wolfram [#229], randomly distributed Ge_W substitutional defects, concentration of 12.0 per 100 host sites by LDA on PBEsol geometries → N(EF) 0.47 states/(eV atom)
Os2Al3 [I4/mmm], free-standing 0.77 nm diameter [110] nanowire, 15 atoms per repeat, as Al9Os6 by r2SCAN meta-GGA (remark: magnetic here, unlike the bulk, perhaps spuriously; another spin state competes) → N(EF) 0.547 states/(eV atom)
zirconium mononitride [#225], freestanding nanowire (growth direction [111], diameter 0.62 nm), 20 atoms/cell, cell formula Zr10N10 by r2SCAN meta-GGA (remark: magnetic here, unlike the bulk, perhaps spuriously; another spin state competes) → broadened density of states at the Fermi level (EF in the band gap) 0.0443 states/(eV atom)
metallic rhodium [#225], freestanding 1.21 nm (110) film, thickness: 9 atomic layers, adsorbate: N (ordered, top side only), coverage: 9.8 atoms/nm² by r2SCAN meta-GGA (remark: magnetic here, unlike the bulk, perhaps spuriously; functionals differ widely on its moments) → N(EF) per atom of the conductor 1.46 states/(eV atom)